Crystal	Symmetry	System	Functional	Remark	Result
MgMo$_{2}$O$_{5}$	Cmcm	substitutional S impurity at the O site (SO) (next to 1 Mg and 3 Mo), 1/30 substitution	r2SCAN	-	avg. dopant–NN distance (4 neighbors) 2.502 Å
trimanganese dinitride	R$\bar{3}$c	(0001) face, slab thickness = 6.8 Å	AM05	doubtful: it includes the strain energy of another functional's geometry	surface energy γ 1.10 J m-2
Mn$_{5}$ZnGa$_{2}$	I4/mmm	(100) face, slab thickness = 5.6 Å	MACE-MPA-0 (machine-learned potential)	-	surface energy γ 1.59 J m-2
Sr$_{3}$Au$_{3}$Al$_{2}$	P2$_{1}$/m	substitutional Cu impurity at the Au site (CuAu) (8-fold site), 1/12 substitution	r2SCAN	-	substitution energy E$_{sub}$ 1.70 eV